Simulation summary

r2SCAN meta-GGA run on hexagonal Sc3Ag4Ge2 (P-62m, hexagonal) finished: Ge 4p electron count per atom (filled states) = 3.5, normalized first moment of the occupied Ge 4p projected density of states about E_F = -2.58 eV
r2SCAN meta-GGA run on BaTeO3 (P21/m) finished: Ba 5p electron count per atom (filled states) = 5.9, occupied Ba 5p band centre relative to the VBM = -10.68 eV, Te 5s electron count per atom (filled states) = 1.2, occupied Te 5s band centre relative to the VBM = -7.98 eV, Te 5p electron count per atom (filled states) = 2.0, occupied Te 5p band centre relative to the VBM = -3.98 eV
r2SCAN+U+rVV10 run on rhombohedral CrCl3·6H2O (R-3c, rhombohedral) finished: Cl 3p electron count per atom (filled states) = 5.6, occupied Cl 3p band centre relative to the VBM = -0.80 eV
r2SCAN meta-GGA run on orthorhombic BaMgZnV2O8 (Iba2, orthorhombic) finished: Ba 5p electron count per atom (filled states) = 5.9, occupied Ba 5p band centre relative to the VBM = -10.17 eV, Zn 3d electron count per atom (filled states) = 9.9, occupied Zn 3d band centre relative to the VBM = -4.09 eV, V 3d electron count per atom (filled states) = 3.0, occupied V 3d band centre relative to the VBM = -3.04 eV